DFT results

[r2SCAN on HSE06 geometries] zinc blende gallium monoarsenide, Fe_i defect, charge +2, spin 2, about C3v symmetry, nucleus: Ga with 4 As at 2.43 to 2.54 Å and 1 Fe at 2.86 Å, 2.86 Å from the atom with the most spin, mean of 3 alike (remark: the isotropic part lacks core polarization; in a test radical the isotropic part was over 25% off the all-electron value): isotropic hyperfine parameter a(⁶⁹Ga) = 0.77 MHz, dipolar hyperfine coupling T(⁶⁹Ga) (A∥ = A_iso + 2T) = 2.48 MHz
[r2SCAN on HSE06 geometries] wurtzite gallium mononitride (space group P63mc), Mn_Ga-Va_N complex, charge -1, spin 2, about C1 symmetry, nucleus: Ga with 4 N at 1.92 to 1.96 Å, 5.36 Å from the atom with the most spin (remark: may be spin-contaminated; the isotropic part lacks core polarization; in a test radical the isotropic part was over 25% off the all-electron value): isotropic hyperfine parameter a(⁶⁹Ga) = -15.2 MHz, dipolar hyperfine coupling T(⁶⁹Ga) (A∥ = A_iso + 2T) = -0.41 MHz
[DFT-HSE06] β-gallium sesquioxide (space group C2/m), N_O-Zn_Ga complex, charge +2, spin 1, on the Ga site with 4 O at a mean 1.84 Å and the O site with 3 Ga at a mean 1.91 Å, about C1 symmetry, nucleus: Ga with 5 O at 1.89 to 2.05 Å, 3.05 Å from the atom with the most spin (remark: the ground state is unsure; the isotropic part lacks core polarization): isotropic hyperfine parameter a(⁶⁹Ga) = 7.54 MHz, dipolar hyperfine coupling T(⁶⁹Ga) (A∥ = A_iso + 2T) = 1.82 MHz
[DFT-HSE06] zinc blende gallium monophosphide (space group F-43m), O_P-Si_Ga complex, charge +1, spin 1/2, about Cs symmetry, nucleus: Ga with 4 P at 2.36 to 2.38 Å, 3.8 Å from the atom with the most spin, mean of 2 alike (remark: this charge is never the stable one; the isotropic part lacks core polarization): isotropic hyperfine parameter a(⁶⁹Ga) = 51.8 MHz, dipolar hyperfine coupling T(⁶⁹Ga) (A∥ = A_iso + 2T) = 2.98 MHz